Calculated properties

When AlO3Y (space group No. 74) (+1% biaxial strain in the (001) plane) is calculated with DFT-PBE (remark: doubtful), the hole mass (harmonic mean over directions) is 1.054 m_e.
We ran DFT (LDA) on Al3GaSb4 (space group No. 9) and found that its hole mass (harmonic mean over directions) is 0.123 m_e.
We ran DFT-PBEsol on Cd2Te3Zn (space group No. 44) (-1% biaxial strain in the (010) plane) and found that its hole mass (harmonic mean over directions) is 0.159 m_e, its energy relative to the unstrained cell is 1.685 meV/atom and its mean in-plane stress, positive in tension is -0.742 GPa.
When FH6NaO6Te (space group No. 146) (-0.8% uniaxial strain along [0001]) is calculated with DFT-PBE (remark: doubtful), the hole mass (harmonic mean over directions) is 6.088 m_e.
We ran DFT-r2SCAN on Br4CuSb (space group No. 10) (remark: doubtful) and found that its hole mass (harmonic mean over directions) is 1.113 m_e.
We ran mBJ on rock-salt LiCl (space group Fm-3m) (at 6 GPa) (remark: doubtful) and found that its hole mass (harmonic mean over directions) is 1.259 m_e.
When GaAlPAs (space group Pmm2) is calculated with WC, the hole mass (harmonic mean over directions) is 0.215 m_e.
We ran LAK on Ca2F6Pb (space group No. 164) and found that its hole mass (harmonic mean over directions) is 4.610 m_e.
We ran r2SCAN+D3(BJ) on In4Se3S (space group P-6m2) and found that its hole mass (harmonic mean over directions) is 0.258 m_e and its energy relative to the P3m1 order is 0.016 meV/atom.
When Sr3ZrTi2O9 (space group Cmmm) (-0.75% biaxial strain in the (001) plane) is calculated with DFT (LDA) (remark: doubtful), the hole mass (harmonic mean over directions) is 1.198 m_e.
We ran DFT-r2SCAN on Li5AgO2S (space group P4/mmm) (-1.5% uniaxial strain along [100]) (remark: doubtful) and found that its hole mass (harmonic mean over directions) is 1.138 m_e.
We ran DFT-PBEsol on STe2Zn3 (space group No. 156) and found that its hole mass (harmonic mean over directions) is 0.185 m_e, its shear modulus (Hill average) is 25.56 GPa, its Young's modulus (Hill average) is 66.55 GPa, its elastic constant C11 is 94.24 GPa and its elastic constant C12 is 37.52 GPa.
When BaLuNa3Se4 (space group No. 215) (+1.5% uniaxial strain along [001], other dimensions held) is calculated with DFT-PBEsol, the hole mass (harmonic mean over directions) is 1.190 m_e, the energy relative to the unstrained cell is 0.875 meV/atom and the uniaxial stress, positive in tension is 0.682 GPa.
When Ge3SiO8 (space group C2) (+1% biaxial strain in the (001) plane) is calculated with DFT (LDA), the hole mass (harmonic mean over directions) is 2.458 m_e, the energy relative to the unstrained cell is 0.055 meV/atom and the mean in-plane stress, positive in tension is 0.384 GPa.
When InGa3TeSe3 (space group P3m1) (+2.4% shear strain between [1-100] and [11-20]) is calculated with PBE+D3 (remark: doubtful: the gap is so narrow that the bands may be inverted), the hole mass (harmonic mean over directions) is 0.093 m_e.
We ran PW91 on Ge3S2Se2Sn (space group No. 6) (+3% biaxial strain in the (001) plane, other dimensions held) and found that its hole mass (harmonic mean over directions) is 0.627 m_e.